Simulation summary

## biaxially strained (+1.5%) clean Si(001)-(2×1), reaction Ga (adatom) + Si (top layer) → Ga (top layer) + Si (adatom) (an adatom's exchange into the top layer), 2.44 nm² simulation cell
transition-state theory on r²SCAN+rVV10 results
remark: not checked against measurements; a bare dimer is flat rather than buckled in some state; its electronic state is in doubt; on this stretched face a flat dimer may be lower
log10[k(400 °C)/s⁻¹]: 3.2
log10[k(600 °C)/s⁻¹]: 5.4
log10[k(800 °C)/s⁻¹]: 6.8
log10[k(1000 °C)/s⁻¹]: 7.7